Simulation summary

Crystal; Symmetry; System; Functional; Remark; Result
V2IrTe6 (0 1 0) surface; C2/m; 7.9 Å film; HSE06; -; "mean density of states in a window of roughly ±0.2 eV centred on EF 0.198 states/eV per atom; degree of spin polarisation around EF 32.26 %; maximum local spin moment 2.205 μ_B"
Fe3CoPt4 (1 1 0) surface; P4/mmm; 5.7 Å film; HISS; doubtful: the cells may be in different spin or electronic states, so their differences needn't come from the stated change; "mean density of states in a window of roughly ±0.2 eV centred on EF 0.307 states/eV per atom; degree of spin polarisation around EF -26.68 %; maximum local spin moment 3.728 μ_B"
Mg4Pt2PdAg (11-20) surface; R-3m; 4.5 Å film; PBEsol; doubtful; mean density of states in a window of roughly ±0.2 eV centred on EF 0.386 states/eV per atom
PtNi2 (0 1 0) surface; C2/m; 5.5 Å film; PBEsol; -; "mean density of states in a window of roughly ±0.2 eV centred on EF 1.627 states/eV per atom; degree of spin polarisation around EF -59.72 %; maximum local spin moment 0.881 μ_B"
CaIr2Sn2 (1 1 0) surface; P4/nmm; 4.4 Å film; r²SCAN; doubtful; mean density of states in a window of roughly ±0.2 eV centred on EF 0.423 states/eV per atom
Hf3Zn2 (1 0 1) surface; P4/mmm; 12.7 Å film; WC; -; mean density of states in a window of roughly ±0.2 eV centred on EF 0.850 states/eV per atom
W5Mo4; -; film with its surfaces parallel to the (100) planes, about 9 Å thick; MGGAC; -; mean density of states in a window of roughly ±0.2 eV centred on EF 0.993 states/eV per atom
Ba2Pt3Zn6 (10-10) surface; P-62m; 20.3 Å film; r2SCAN+SOC; -; mean density of states in a window of roughly ±0.2 eV centred on EF 0.412 states/eV per atom
Hf6Zr2N; Fm-3m; (111) surface, 15.4 Å film; r2SCAN+SOC; -; mean density of states in a window of roughly ±0.2 eV centred on EF 1.170 states/eV per atom
PtSSe; Cm; -; rVV10; -; mean density of states in a window of roughly ±0.2 eV centred on EF 0.094 states/eV per atom
ZrPtZn2 (1 1 0) surface; F-43m; 8.9 Å film; HSE06; -; mean density of states in a window of roughly ±0.2 eV centred on EF 0.512 states/eV per atom
Sc2Pt4AlSi (0 1 0) surface; Amm2; 3.5 Å film; HSE06; doubtful; mean density of states in a window of roughly ±0.2 eV centred on EF 0.439 states/eV per atom
Ag3Cu2 (1 1 0) surface; I4/mmm; 7.9 Å film; r2SCAN+D4; -; mean density of states in a window of roughly ±0.2 eV centred on EF 0.263 states/eV per atom
Rh2NiAl (1 1 0) surface; Fm-3m; 8.3 Å film; HSE06; -; "mean density of states in a window of roughly ±0.2 eV centred on EF 0.248 states/eV per atom; degree of spin polarisation around EF -23.67 %; maximum local spin moment 1.359 μ_B"
Ba2Pt; R-3m; -; TM; -; "mean density of states in a window of roughly ±0.2 eV centred on EF 0.547 states/eV per atom; average Fermi velocity 4.139 10⁵ m/s"
Co2Ni2Cu; P-3m1; -; r²SCAN; -; "mean density of states in a window of roughly ±0.2 eV centred on EF 0.692 states/eV per atom; degree of spin polarisation around EF -58.28 %; maximum local spin moment 1.846 μ_B"
MgTiZn2; -; film with its surfaces parallel to the (110) planes, about 9 Å thick, with Ag for the outermost Mg; PBEsol; -; "mean density of states in a window of roughly ±0.2 eV centred on EF 0.748 states/eV per atom; degree of spin polarisation around EF 14.90 %; maximum local spin moment 0.731 μ_B"
4H-Ag (11-20) surface; -; 4.3 Å film; PBEsol; doubtful; mean density of states in a window of roughly ±0.2 eV centred on EF 0.475 states/eV per atom
alpha-USi2 (1 0 0) surface; -; 3.8 Å film; PBEsol; -; mean density of states in a window of roughly ±0.2 eV centred on EF 3.031 states/eV per atom
NbCu2; P6/mmm; -; optB86b-vdW; -; "mean density of states in a window of roughly ±0.2 eV centred on EF 0.308 states/eV per atom; average Fermi velocity 5.398 10⁵ m/s"
Ti3Ir (0 1 0) surface; Immm; 8.8 Å film; LDA; -; mean density of states in a window of roughly ±0.2 eV centred on EF 1.369 states/eV per atom
ordered Sr0.25Ca0.75Cu; P3m1; -; PBEsol; -; mean density of states in a window of roughly ±0.2 eV centred on EF 0.543 states/eV per atom
La5YAg4; P4/mmm; -; optB88-vdW; -; mean density of states in a window of roughly ±0.2 eV centred on EF 1.343 states/eV per atom
NbMoSi (0 0 1) surface; Pnma; 12.0 Å film; vdW-DF-cx; -; mean density of states in a window of roughly ±0.2 eV centred on EF 0.833 states/eV per atom
Pt2Cu; I4/mmm; (001) surface, 11.2 Å film; SCAN+rVV10; -; mean density of states in a window of roughly ±0.2 eV centred on EF 1.407 states/eV per atom
Sc3SiTe2; C2/m; (010) surface, 18.0 Å film; LDA; -; mean density of states in a window of roughly ±0.2 eV centred on EF 0.471 states/eV per atom
Hf2TaC2N (11-20) surface; P3m1; 6.4 Å film; PBEsol; -; mean density of states in a window of roughly ±0.2 eV centred on EF 0.430 states/eV per atom
Sn3AsTe2; I4/mmm; -; LDA (VWN); doubtful; mean density of states in a window of roughly ±0.2 eV centred on EF 0.460 states/eV per atom
Sc6Ru5Ge (0 0 1) surface; Immm; 13.5 Å film; PBEsol; doubtful; mean density of states in a window of roughly ±0.2 eV centred on EF 0.686 states/eV per atom
Ca2Cu3; -; film with its surfaces parallel to the (10-10) planes, about 11 Å thick, with Sr for the outermost Ca; WC; doubtful; mean density of states in a window of roughly ±0.2 eV centred on EF 0.555 states/eV per atom
Nb2Co2In (1 0 1) surface; P4/mbm; 7.0 Å film; HISS; -; mean density of states in a window of roughly ±0.2 eV centred on EF 0.352 states/eV per atom
MnAu3 (0001) surface; P63/mmc; 4.7 Å film; r²SCAN; not the ground state; "mean density of states in a window of roughly ±0.2 eV centred on EF 0.384 states/eV per atom; maximum local spin moment 4.492 μ_B"